Computed values

Task: estimate the r²SCAN result for a Zn atom (bonded to 5 O at 1.98 to 2.27 Å) in amorphous InGaZnO4 (defect-free, quenched sample 3) (remark: such values missed their lab check; a learned potential made the glass).
Answer: C_Q(⁶⁷Zn) 25.9 MHz and asymmetry parameter of the nuclear quadrupole interaction 0.26